Calculated properties

| compound | case | theory | remark | harmonic wavenumber [cm-1] |
|---|---|---|---|---|
| amorphous SiO₂ with a surface OH density of 4.1 nm⁻² | band of the bend of OH bonded to Si (the higher in wavenumber of 2 such; one mode per cell) at the reacting site before the step O-H* + HfCl4 → O-HfCl3* + HCl, cell area 1.5 nm² | PBEsol | such values missed their lab check in r2SCAN+rVV10; one small patch, and a learned potential made the glass | 1122 |